Simulation summary

rhombohedral Ta6Zr6PdPt3 (R3, rhombohedral) by DFT-r2SCAN -> mass per unit volume 12.98 g cm⁻³, avg. NN distance rNN 2.717 Å, length of lattice vector a 7.495 Å, lattice parameter c 18.35 Å, average of the 14 shortest interatomic distances from the Zr site 3.084 Å
rhombohedral Au2Pb5 (R-3m, rhombohedral) by DFT-r2SCAN -> mass per unit volume 11.61 g cm⁻³, avg. NN distance rNN 2.987 Å, length of lattice vector a 4.753 Å, lattice parameter c 31.36 Å, average of the 8 shortest interatomic distances from the Au site 3.022 Å
monoclinic Ba2ZrPbO6 (C2/m, monoclinic) by DFT-r2SCAN -> mass per unit volume 7.280 g cm⁻³, avg. NN distance rNN 2.235 Å, length of lattice vector a 10.38 Å, lattice parameter b 5.995 Å, lattice parameter c 6.015 Å, angle between the a and c axes of the conventional cell 125.4 °
Co4Mn3 (R-3m) by DFT-PBEsol -> mass per unit volume 9.446 g cm⁻³, avg. NN distance rNN 2.410 Å, length of lattice vector a 2.420 Å, lattice parameter c 41.65 Å, average of the 12 shortest interatomic distances from the Mn site 2.419 Å
SmSF (R-3m) by DFT-PBEsol -> mass per unit volume 5.625 g cm⁻³, avg. NN distance rNN 2.430 Å, length of lattice vector a 4.474 Å, lattice parameter c 20.58 Å, average of the 4 shortest interatomic distances from the S site 2.736 Å [experimental value: SmSF (tetragonal PbFCl type, P4/nmm): density 6.49 g/cm³ (X-ray density)]
monoclinic Sr2CuSb2O8 (C2/m, monoclinic) by DFT-r2SCAN -> mass per unit volume 4.557 g cm⁻³, avg. NN distance rNN 1.967 Å, length of lattice vector a 12.34 Å, lattice parameter b 5.441 Å, lattice parameter c 7.267 Å, angle between the a and c axes of the conventional cell 114.3 °
hexagonal CeNiSi (P6_3/mmc, hexagonal) by DFT-PBEsol -> mass per unit volume 6.969 g cm⁻³, avg. NN distance rNN 2.570 Å, length of lattice vector a 4.068 Å, lattice parameter c 7.544 Å, average of the 3 shortest interatomic distances from the Si site 2.349 Å
trigonal Fe3Al2Ga (P-3m1, trigonal) by DFT-PBEsol -> mass per unit volume 6.976 g cm⁻³, avg. NN distance rNN 2.456 Å, length of lattice vector a 4.030 Å, lattice parameter c 4.930 Å, average of the 8 shortest interatomic distances from the Ga site 2.459 Å